Calculated properties

* As2 Ga1 In1 (R-3m): PET-OMAD-S (machine-learned potential) formation enthalpy -0.05 eV per atom
* O2 Sc2 Te1 (I4/mmm): GGA-PBE unit cell dimension a 3.727 Å, c-axis length 11.83 Å, density 5.041 g/cm³, mean NN distance 2.343 Å, shortest center-to-vertex distance in the Sc coordination polyhedron 2.104 Å, maximum distance from Sc to its first-shell neighbors 2.104 Å